[DFT (PBEsol)] Au2Ag [Pnma], Ag(Au) (q = 0) defect (site 2 of 2), 24-atom simulation cell, Au-rich chemical potentials: formation energy = 0.11 eV
[HISS] (10-10) BaMnP2Se8 surface [P-3], 10.5 Å thick film: magnetic moment = 0.25 μB/atom
[DFT (PBEsol)] Pt8Pd, (110) slab, slab thickness ca. 12 Å, Miller indices {100} in the underlying cubic lattice, Ni substitution at the outermost Pt positions: mean distance to the nearest neighbour = 2.591 Å, height between the outermost atoms = 9.111 Å, distance from a replaced site to the nearest atom of the rest of the film = 2.498 Å
[HISS] Sr2RuTlO6 [C2/m] (remark: not the ground state): calculated widest gap near the Fermi level = 2.563 eV, calculated gap between filled and empty levels = 2.563 eV, largest spin moment on one atom = 1.956 μB